r2SCAN+rVV10 with HSE06 band edges predicts that a native sulfur interstitial (S_i) in InGaS3 (Cmc2_1) (growth conditions most conducive to defect formation) has an energy of formation for net charge -2 with the electron chemical potential at the VBM of 6.34 eV. r2SCAN with HSE06 band edges gives the fluorine vacancy (V_F) in Y(CN2)F (P2_1/m) (in equilibrium with the competing phases the host would decompose into) an energy of formation for net charge +1 with the electron chemical potential at the VBM of -2.10 eV, an energy of formation for net charge 0 with the electron chemical potential at the VBM of 1.65 eV and an energy of formation for net charge -1 with the electron chemical potential at the VBM of 5.66 eV. r2SCAN with HSE06 band edges gives a titanium-on-lead antisite defect (Ti_Pb) in lead titanate (PbTiO3) (C2/c) (growth conditions most conducive to defect formation) an energy of formation for net charge +2 with the electron chemical potential at the VBM of -2.56 eV, an energy of formation for net charge +1 with the electron chemical potential at the VBM of 0.43 eV, an energy of formation for net charge 0 with the electron chemical potential at the VBM of 3.68 eV, an energy of formation for net charge -1 with the electron chemical potential at the VBM of 7.13 eV and an energy of formation for net charge -2 with the electron chemical potential at the VBM of 11.65 eV. r2SCAN with HSE06 band edges predicts that the chlorine vacancy (V_Cl) in DyMoO4Cl (C2/m) (growth conditions most conducive to defect formation) (remark: further charges may be stable) has an energy of formation for net charge +1 with the electron chemical potential at the VBM of -1.97 eV and an energy of formation for net charge 0 with the electron chemical potential at the VBM of 0.54 eV. r2SCAN with HSE06 band edges gives a native oxygen interstitial (O_i) in KLi4NbO5 (P-1) (growth conditions most conducive to defect formation) an energy of formation for net charge +2 with the electron chemical potential at the VBM of 0.57 eV, an energy of formation for net charge +1 with the electron chemical potential at the VBM of 1.18 eV, an energy of formation for net charge 0 with the electron chemical potential at the VBM of 1.84 eV, an energy of formation for net charge -1 with the electron chemical potential at the VBM of 4.72 eV and an energy of formation for net charge -2 with the electron chemical potential at the VBM of 7.86 eV. r2SCAN+rVV10 with HSE06 band edges predicts that the zinc vacancy (V_Zn) in ordered RbZnAs0.5P0.5 (P-6m2) (Wyckoff position 1f (2/3, 1/3, 0.5), most favorable growth conditions for the defect) (remark: further charges may be stable) has an energy of formation for net charge -1 with the electron chemical potential at the VBM of 1.94 eV and an energy of formation for net charge -2 with the electron chemical potential at the VBM of 3.09 eV. r2SCAN with HSE06 band edges predicts that the oxygen vacancy (V_O) in samarium iodate (Sm(IO3)3) (P2_1/c) (4e (0.23, 0.21, 0.83), μi from equilibrium with the host's decomposition phases) (remark: further charges may be stable) has an energy of formation for net charge +2 with the electron chemical potential at the VBM of -2.09 eV, an energy of formation for net charge +1 with the electron chemical potential at the VBM of -0.40 eV and an energy of formation for net charge 0 with the electron chemical potential at the VBM of 1.68 eV. r2SCAN+rVV10 with HSE06 band edges predicts that a holmium substitutional on zinc (Ho_Zn) in zinc telluride (ZnTe) (P6_3mc) (Wyckoff position 2b at (1/3, 2/3, 0.38), growth conditions that minimize the defect formation energy) has an energy of formation for net charge +1 with the electron chemical potential at the VBM of 0.52 eV and an energy of formation for net charge -1 with the electron chemical potential at the VBM of 4.40 eV. r2SCAN with HSE06 band edges predicts that a phosphorus substitutional on silicon (P_Si) in thortveitite-type indium disilicate (growth conditions most conducive to defect formation) has an energy of formation for net charge +1 with the electron chemical potential at the VBM of -3.42 eV and an energy of formation for net charge 0 with the electron chemical potential at the VBM of 1.23 eV. r2SCAN+rVV10 with HSE06 band edges gives a fluorine substitutional on selenium (F_Se) in Bi4(P2Se6)3 (P-1) (2i site, fractional coordinates 0.17, 0.78, 0.3, growth regime where this defect forms most readily) (remark: further charges may be stable) an energy of formation for net charge +1 with the electron chemical potential at the VBM of -0.42 eV and an energy of formation for net charge -1 with the electron chemical potential at the VBM of 2.41 eV. r2SCAN with HSE06 band edges predicts that the sulfur vacancy (V_S) in spinel magnesium indium sulfide (growth conditions most conducive to defect formation) (remark: further charges may be stable) has an energy of formation for net charge +2 with the electron chemical potential at the VBM of -1.87 eV and an energy of formation for net charge 0 with the electron chemical potential at the VBM of 2.06 eV. r2SCAN with HSE06 band edges gives Li on Mg's site in Mg3HgS4 (P-43m) (in the growth that favours it most) (remark: further charges may be stable) an energy of formation for net charge +1 with the electron chemical potential at the VBM of 0.21 eV and an energy of formation for net charge -1 with the electron chemical potential at the VBM of 1.98 eV. r2SCAN with HSE06 band edges gives a native lithium interstitial (Li_i) in lithium scandate (LiScO2) (I4_1/amd) (growth conditions most conducive to defect formation) (remark: further charges may be stable) an energy of formation for net charge +1 with the electron chemical potential at the VBM of -3.41 eV and an energy of formation for net charge 0 with the electron chemical potential at the VBM of 1.86 eV. r2SCAN with HSE06 band edges gives the sodium vacancy (V_Na) in Na2BeB2O5 (C2/c) (growth conditions most conducive to defect formation) (remark: further charges may be stable) an energy of formation for net charge 0 with the electron chemical potential at the VBM of 1.80 eV and an energy of formation for net charge -1 with the electron chemical potential at the VBM of 3.87 eV. r2SCAN with HSE06 band edges gives iron at an interstitial site (Fe_i) in alpha-alumina (R-3c) (growth conditions most conducive to defect formation) (remark: further charges may be stable) an energy of formation for net charge -2 with the electron chemical potential at the VBM of 24.30 eV, an energy of formation for net charge -3 with the electron chemical potential at the VBM of 33.10 eV and an energy of formation for net charge -4 with the electron chemical potential at the VBM of 41.35 eV. r2SCAN with HSE06 band edges gives a native strontium interstitial (Sr_i) in alpha-strontium metasilicate (C2/c) (growth conditions most conducive to defect formation) (remark: further charges may be stable) an energy of formation for net charge +2 with the electron chemical potential at the VBM of -6.38 eV. r2SCAN with HSE06 band edges predicts that a zinc-on-gallium antisite defect (Zn_Ga) in CuZnGaSe3 (Cm) (growth conditions most conducive to defect formation) (remark: further charges may be stable) has an energy of formation for net charge 0 with the electron chemical potential at the VBM of 0.20 eV and an energy of formation for net charge -1 with the electron chemical potential at the VBM of 0.51 eV. r2SCAN+rVV10 with HSE06 band edges predicts that the cadmium vacancy (V_Cd) in CdSnAsP (I2_12_12_1) (growth conditions most conducive to defect formation) (remark: further charges may be stable) has an energy of formation for net charge 0 with the electron chemical potential at the VBM of 2.11 eV and an energy of formation for net charge -2 with the electron chemical potential at the VBM of 2.77 eV. r2SCAN+rVV10 with HSE06 band edges gives a vanadium substitutional on indium in HgInAsSe (R3m) (growth conditions most conducive to defect formation) an energy of formation for net charge +2 with the electron chemical potential at the VBM of 1.56 eV, an energy of formation for net charge +1 with the electron chemical potential at the VBM of 1.42 eV, an energy of formation for net charge 0 with the electron chemical potential at the VBM of 1.42 eV and an energy of formation for net charge -1 with the electron chemical potential at the VBM of 2.49 eV. r2SCAN+rVV10 with HSE06 band edges predicts that the phosphorus vacancy (V_P) in Rb6InP3S14 (C2/c) (at (0, 0.94, 0.25), Wyckoff 4e, for the growth condition that minimizes the defect's E_f) (remark: further charges may be stable) has an energy of formation for net charge +2 with the electron chemical potential at the VBM of 0.26 eV, an energy of formation for net charge +1 with the electron chemical potential at the VBM of -0.39 eV, an energy of formation for net charge 0 with the electron chemical potential at the VBM of 0.69 eV and an energy of formation for net charge -1 with the electron chemical potential at the VBM of 2.54 eV. r2SCAN with HSE06 band edges predicts that a magnesium substitutional on beryllium (Mg_Be) in BeSeO3·H2O (P2_12_12_1) (growth conditions most conducive to defect formation) (remark: further charges may be stable) has an energy of formation for net charge 0 with the electron chemical potential at the VBM of 0.71 eV. r2SCAN with HSE06 band edges predicts that the mercury vacancy (V_Hg) in HgBeS2 (I-42d) (growth conditions most conducive to defect formation) (remark: further charges may be stable) has an energy of formation for net charge +4 with the electron chemical potential at the VBM of -0.05 eV, an energy of formation for net charge +2 with the electron chemical potential at the VBM of 0.62 eV, an energy of formation for net charge 0 with the electron chemical potential at the VBM of 1.94 eV and an energy of formation for net charge -2 with the electron chemical potential at the VBM of 3.52 eV. r2SCAN+rVV10 with HSE06 band edges predicts that S on N's site in h-BN (P63/mmc) (in the growth that favours it most) has an energy of formation for net charge +1 with the electron chemical potential at the VBM of 0.23 eV, an energy of formation for net charge 0 with the electron chemical potential at the VBM of 4.11 eV and an energy of formation for net charge -1 with the electron chemical potential at the VBM of 8.51 eV. r2SCAN with HSE06 band edges gives Mg on Pt's site in Sr3MgPtO6 (R-3c) (in the growth that favours it most) (remark: further charges may be stable) an energy of formation for net charge 0 with the electron chemical potential at the VBM of 2.91 eV, an energy of formation for net charge -1 with the electron chemical potential at the VBM of 3.21 eV and an energy of formation for net charge -2 with the electron chemical potential at the VBM of 4.34 eV.